Simulation summary

Task: estimate the r²SCAN result for the (0001) surface of Mg3Al3N5 (R3m) (remark: may be polar).
Answer: surface energy σ 2.05 J/m^2

Task: estimate the r²SCAN result for the (010) surface plane of monoclinic ZrNb₅C₅ (C2/m).
Answer: surface energy σ 1.77 J/m^2

Task: estimate the r²SCAN result for the (111) surface plane of monoclinic CaLuHf₂N₄ (P2/m).
Answer: surface energy σ 1.31 J/m^2

Task: estimate the r2SCAN+rVV10 result for the (311̄) surface plane of monoclinic OF (C2) (remark: may be polar).
Answer: surface energy σ 0.17 J/m^2